crystal, case, theory, Tm effective coordination number, average length of bonds to Tm [Å], Hf effective coordination number, average length of bonds to Hf [Å], O effective coordination number, average length of bonds to O [Å]
"HfO2 + 12.5 at.% Tm (cation basis), orthorhombic Pbca, antipolar, with 3.12% of O sites empty to balance the dopant charge", "zero stress, one Hf28Tm4O62 special quasirandom structure (SQS)", r2SCAN+rVV10, 6.7, 2.264, 6.6, 2.125, 3.4, 2.136